Compound	Space group	System	Method	Remark	Result
GaN	-	gallium–nitrogen divacancy, net spin 1 μB at charge -1 and 0 μB at charge -2	DD-r2SCAN	such barriers missed their lab check, and real ones can be far lower	classical electron-capture energy barrier from the crossing of the configuration-coordinate curves, initial charge -1 0.29 eV; Marcus activation energy for electron capture by the defect in charge state -1 0.35 eV; hole capture barrier from Marcus theory (initial charge state -2) 0.85 eV
InGaZnO4	P2/m	N on O's site, with its cations ordered, on the O site with 2 Ga + 2 Zn neighbours at a mean 1.99 Å, net spin 2 μB at charge +1 and 1 μB at charge 0, in a metastable form at charge 0	HISS	one charge is never the lowest (negative U); such barriers missed their lab check, and real ones can be far lower	classical electron-capture energy barrier from the crossing of the configuration-coordinate curves, initial charge +1 0.54 eV; Marcus activation energy for electron capture by the defect in charge state +1 0.75 eV; height of the crossing point above the initial-state minimum in the configuration coordinate diagram, hole capture at q = 0 0.04 eV; hole capture barrier from Marcus theory (initial charge state 0) 0.02 eV
beta-Ga2O3	C2/m	N on O's site, on the O site with 3 Ga neighbours at a mean 1.91 Å, net spin 1 μB at charge +4 and 0 μB at charge +3	HSE06	it has rearranged away from the named sites; the same atoms are lower as another defect; one charge is never the lowest (negative U); the spin is unsure; such barriers missed their lab check, and real ones can be far lower	classical electron-capture energy barrier from the crossing of the configuration-coordinate curves, initial charge +4 0.47 eV; Marcus activation energy for electron capture by the defect in charge state +4 0.29 eV
HfO4Zr	Pc, #7	substitutional Y on the Hf site, net spin 1 μB at charge 0 and 0 μB at charge -1	DD-r2SCAN	the same atoms are lower as another defect; the host also self-traps holes; from an extrapolated curve; such barriers missed their lab check, and real ones can be far lower	height of the crossing point above the initial-state minimum in the configuration coordinate diagram, hole capture at q = -1 0.00 eV; hole capture barrier from Marcus theory (initial charge state -1) 0.01 eV
low quartz (O2Si)	-	Li interstitial, net spin 0 μB at charge +1 and 1 μB at charge 0	r2SCAN	one charge is never the lowest (negative U); such barriers missed their lab check, and real ones can be far lower	height of the crossing point above the initial-state minimum in the configuration coordinate diagram, hole capture at q = 0 1.77 eV
alpha-Al2O3	R-3c, #167	Ir interstitial, net spin 0 μB at charge +1 and 1 μB at charge 0	HSE06	one charge is never the lowest (negative U); from an extrapolated curve; such barriers missed their lab check, and real ones can be far lower	classical electron-capture energy barrier from the crossing of the configuration-coordinate curves, initial charge +1 0.04 eV
monoclinic HfO2	P21/c, #14	substitutional Pd on the Hf site, net spin 1 μB at charge -1 and 0 μB at charge -2, in a metastable form at charge -2	DD-r2SCAN	a lower electronic state was found; the host also self-traps holes; such barriers missed their lab check, and real ones can be far lower	height of the crossing point above the initial-state minimum in the configuration coordinate diagram, hole capture at q = -2 2.05 eV; hole capture barrier from Marcus theory (initial charge state -2) 1.66 eV
beta-Si3N4	P63/m	vacancy of N next to a vacancy of Si, on the N site with 3 Si neighbours at a mean 1.73 Å, net spin 1 μB at charge -2 and 0 μB at charge -3	r2SCAN	one charge is never the lowest (negative U); such barriers missed their lab check, and real ones can be far lower	classical electron-capture energy barrier from the crossing of the configuration-coordinate curves, initial charge -2 1.72 eV; hole capture barrier from Marcus theory (initial charge state -3) 0.72 eV
Si	-	Ti interstitial, net spin 2 μB at charge +2 and 3 μB at charge +1	HISS	this level is far from its measurements; from an extrapolated curve; such barriers missed their lab check, and real ones can be far lower	height of the crossing point above the initial-state minimum in the configuration coordinate diagram, hole capture at q = +1 0.29 eV
OZn	-	substitutional Pd on the Zn site, net spin 2 μB at charge 0 and 1 μB at charge -1	HSE06	such barriers missed their lab check, and real ones can be far lower	classical electron-capture energy barrier from the crossing of the configuration-coordinate curves, initial charge 0 0.23 eV; height of the crossing point above the initial-state minimum in the configuration coordinate diagram, hole capture at q = -1 0.58 eV
zinc-blende SiGe	F-43m	Co on Si's site, an ordered alloy, net spin 1 μB at charge 0 and 2 μB at charge -1	r2SCAN	may be a broken-symmetry spin state; from an extrapolated curve; such barriers missed their lab check, and real ones can be far lower	classical electron-capture energy barrier from the crossing of the configuration-coordinate curves, initial charge 0 0.74 eV
rutile TiO2	P42/mnm	Ag on Ti's site, net spin 1 μB at charge -2 and 0 μB at charge -3	HISS	depends on the cell's size; such barriers missed their lab check, and real ones can be far lower	classical electron-capture energy barrier from the crossing of the configuration-coordinate curves, initial charge -2 0.19 eV; Marcus activation energy for electron capture by the defect in charge state -2 0.17 eV